Formula & Space group & Case & Theory & Work function [eV] \\
\hline
orthorhombic La$_3$AlGe & Fmmm & (011) surface & DFT (r2SCAN) & 2.28 \\
Ti3V2Ge3 & P63/mcm & (10-12) surface & DFT (r2SCAN) & 4.32 \\
orthorhombic BaMg$_5$Tl$_2$ & Immm & (130) surface & DFT (r2SCAN) & 3.41 \\
tetragonal ZrCuGeSi & P4/nmm & (001) surface & DFT (r2SCAN) & 4.30 \\
hexagonal Hf$_2$ZnN & P6$_3$/mmc & (10$\bar{1}$0) surface & DFT (r2SCAN) & 3.53 \\
tetragonal SrCd$_2$Ga$_2$ & I4/mmm & (103) surface & DFT (r2SCAN) & 3.63 \\
Ca3Hg2 & P4/mbm & (001) surface & DFT (r2SCAN) & 2.62 \\
L21 Cu$_2$HfAl & - & (211) surface & DFT (r2SCAN) & 3.95 \\
tetragonal Sc$_2$MgGa$_2$ & P4/mbm & (211) surface & DFT (r2SCAN) & 3.86 \\
tetragonal CaCu$_6$Ge$_2$ & P4/mmm & (112) surface & DFT (r2SCAN) & 4.41 \\
(116)-oriented PrPd2As2 surface & #139 & - & DFT-PBEsol & 3.79 \\
orthorhombic WFeB & Pnma & (210) surface & DFT (r2SCAN) & 4.94 \\